DFT results

With HSE06 hybrid DFT, we obtain for Cd3Zn4Se7 (R3m) (+2% biaxial strain in the (0001) plane) (remark: without LO-TO splitting) an ω_max(Γ) of 236 cm^-1. With DFT-LDA, we obtain for monoclinic WSrMg2O6 (C2/m, No. 12) a VRH shear modulus G of 54.06 GPa, an E_VRH of 142.9 GPa, a Poisson's ratio (Voigt–Reuss–Hill average) of 0.322, a longitudinal acoustic velocity (polycrystalline average) of 6.217 km/s and a transverse elastic wave velocity in the polycrystal of 3.189 km/s.